Calculated properties

At the spin-polarized r2SCAN+rVV10 on geometries relaxed without spin level, a shorted capacitor of polar (Pca21) Hf0.5Zr0.5O2 (111) between Ru(0001) electrodes (6 cation planes thick, ordered alloy, hcp Ru strained to fit the film, abrupt single-domain model, polarization counted from cubic fluorite, with W in place of all the outermost cations and 1 O added for each outermost cation at its top interface, at the top electrode) (remark: the same calculation in r2SCAN+rVV10 missed its lab check; includes any change in the interface's bonding) shows an electron barrier with polarization pointing away from the electrode minus that with it pointing toward the electrode of 0.34 eV.

According to one-shot HSE06 on r2SCAN+rVV10 orbitals and geometries, a polar o-phase (Pca21) ZrO2 (101) film with 8 layers of metal ions and vacuum on both sides (polar axis ∥ c, O→N substitution on the (+) face and H⁺ added on the (−) face, 1 each per cell (37 Å²)) (remark: not checked against measurements; sensitive to the arrangement of H) has an ionisation potential shift relative to the clean slab (measured from the bulk valence band maximum, averaged over the two faces) of -0.54 eV.